DFT results

Calculations on the complex formed by a carbon-on-oxygen substitution and the hydrogen interstitial (C_O–H_i) in α-quartz SiO2 (P3221) (charge state 0, total spin 1/2, approximate point group C1) with DD-PBE0 on HSE06 geometries yield a total spin population on the C atoms of 0.80 electrons, a total spin population on the H atoms of 0.07 electrons, a total spin population on the O atoms of 0.10 electrons and a total spin population on the Si atoms of 0.04 electrons.
With r²SCAN on HSE06 geometries, we obtain for the complex formed by the hydrogen interstitial and the hydrogen interstitial (H_i–H_i) in 4H-SiC (4H phase, S = 1/2 center with net charge -1 e, local symmetry close to C1) (remark: this charge is never the stable one) a total spin population on the C atoms of 0.36 electrons, a total spin population on the H atoms of 0.45 electrons and a total spin population on the Si atoms of 0.18 electrons.